Task: estimate the PET-OMAD-S (machine-learned potential) result for Ti5WRu4 (P4/mmm).
Answer: volume 14.4 A^3/atom

Task: estimate the hybrid DFT (HSE06) result for a Sb-for-Y substitution in yttrium disilicide (P6/mmm) (1-in-8 replacement) (remark: doubtful).
Answer: substitution energy E_sub 4.53 eV

Task: estimate the DFT (r2SCAN) result for AuAlS2 (C2/c).
Answer: volume 19.0 A^3/atom

Q: What does DFT (PBEsol) give for Ti2FeIr (P4/mmm)?
A: The a-axis lattice constant is 2.982 Å, the cell parameter along the c axis is 6.109 Å, the ρ is 10.51 g/cm3, the average nearest-neighbor distance ⟨dNN⟩ is 2.576 Å and the shortest nearest-neighbor distance is 2.546 Å.

Q: What does DFT (r2SCAN) give for La2Ir4AlSn3 (P-4m2)?
A: The a-axis lattice constant is 4.407 Å and the cell parameter along the c axis is 10.93 Å.

Task: estimate the AM05 result for a neutral Te vacancy in RbLiTe (P4/nmm) (48-atom cell, from the pure elements) (remark: doubtful: it includes the strain energy of another functional's geometry).
Answer: defect formation energy 3.90 eV

Q: What does WC give for a (11-20) slab of WC-type ruthenium monoboride (d_slab = 9.9 Å) (remark: doubtful: it includes the strain energy of another functional's geometry)?
A: The surface energy σ is 3.35 J/m^2.

Task: estimate the DFT (r2SCAN) result for a (100) slab of Ti2Ni2Ga (P4/mbm) (d_slab = 10.0 Å).
Answer: average nearest-neighbor distance ⟨dNN⟩ 2.452 Å, film thickness t from the outermost nuclear positions 8.597 Å and shortest nearest-neighbor distance 2.362 Å